First-principles data

[transition-state theory on optB88-vdW//r2SCAN+rVV10] methylated amorphous SiO2 (a model of SiOCH), with 2.8 Si-CH3 and 1.4 OH per nm², N,N-dimethylaniline adsorbed, 1.45 nm² cell (remark: not checked against measurements; one patch of a glass that a learned potential made; the slab may have a lower form): Arrhenius desorption activation energy of the intact molecule at 250 °C = 1.01 eV, log10 of the first-order rate constant for molecular desorption in s⁻¹ at 150 °C = 6.3, log10 of the first-order rate constant for molecular desorption in s⁻¹ at 250 °C = 8.6, log10 of the first-order rate constant for molecular desorption in s⁻¹ at 350 °C = 10.1, log10 of the first-order rate constant for molecular desorption in s⁻¹ at 450 °C = 11.2